DFT results

RhPb–ZnO(000-1) interface | r2SCAN with HSE06 band edges (remark: this method failed its lab check) | electron barrier 0.16 eV | hole barrier 2.34 eV
CuAu(101) on SiC(11−20) (4H structure) | r2SCAN+rVV10 with HSE06 band edges | electron barrier 1.81 eV